The reaction AsH3(g) + CH3* → AsH2* + CH4(g) (exchange with a surface group; the molecule's H atom bonds to the surface group's C atom, and the rest of the molecule stays on the surface) at a surface Al atom on otherwise uncovered (110) surface of AlAs (adjacent As-H group, surface supercell of 1.36 nm²) was studied in ωB97M-V//r2SCAN+rVV10 (remark: not checked against measurements), where its energy of adsorption before reaction, with negative values for bound states equals -0.94 eV, its energy of the separated products relative to the separated reactants equals -0.36 eV, its reaction energy from separated reactants to adsorbed products, before desorption equals -0.69 eV and its desorption energy of the gaseous product equals 0.33 eV. The reaction O-H* + SiPh(OMe)3 → O-SiPh(OMe)2* + MeOH (first ligand exchange) on α-phase Al2O3(0001) surface after hydroxylation, with an areal density of bridging OH of 15.3 nm⁻² (1.37 nm² slab cell) was studied in ωB97M-V//r2SCAN+rVV10 (remark: not checked against measurements), where its energy of adsorption before reaction, with negative values for bound states equals -1.23 eV, its energy of the separated products relative to the separated reactants equals -0.62 eV, its E_rxn at the most stable site found (separated products vs. separated reactants) equals -0.86 eV, its reaction energy from separated reactants to adsorbed products, before desorption equals -1.38 eV and its desorption energy of the gaseous product equals 0.75 eV. The ligand transfer O* + Hacac → O-H* + acac*, which hands acac to a top Cu atom (originally bonded to 1 O) on Cu2O(111) at zero adsorbate coverage (lateral cell area of 1.24 nm²) was studied in rev-vdW-DF2//r2SCAN+rVV10 (remark: not checked against measurements), where its energy of adsorption before the reaction step (negative if bound) equals -1.25 eV and its ΔE_rxn (separated reactants → product) equals -1.17 eV. The reaction H(g) + Br* → HBr(g) (abstraction by a radical) at a surface Ge atom on Br/Ge(001)-(2×1) (2.56 nm² slab cell) was studied in rev-vdW-DF2//r2SCAN+rVV10 (remark: not checked against measurements), where its energy of adsorption before reaction, with negative values for bound states equals -0.09 eV, its energy of the separated products relative to the separated reactants equals -0.95 eV, its reaction energy from separated reactants to adsorbed products, before desorption equals -1.30 eV and its desorption energy of the gaseous product equals 0.34 eV.